Computed values

Formula; Symmetry; System; Theory; Result; measured
TiO2(B); C2/m; +1.2% biaxial strain in the (010) plane; PBEsol; calculated band gap Eg 2.79 eV; TiO2 (TiO2 (B), C2/m): band gap 3.0 eV (n-type)
trigonal MgO2Zn; P3m1; biaxially strained by +1% in the (0001) plane; PBE; volume 12.4 Å^3/atom; -
MoReS4; -; sheet, +2.4% biaxial strain in its plane; PBE; electron work function 4.35 eV; -
cerussite (lead(II) carbonate); -; biaxially strained by +2% in the (001) plane; PBE; calculated lowest direct bandgap 3.385 eV; unstrained PbCO3 (Pnma): band gap 4.4 eV